Simulation summary

Within r2SCAN meta-GGA, kesterite copper zinc tin sulfide is found to have an in-plane strain for the best match to the InP(001) substrate without symmetry breaking of 9.1 %, a minimum matching area on InP(001) within 2% lattice mismatch of 227 Å², a misfit strain for the best simple symmetry-preserving match to InP(001) of 9.1 % and an ε_misfit on InP(001) (best simple lattice match) of 9.1 %.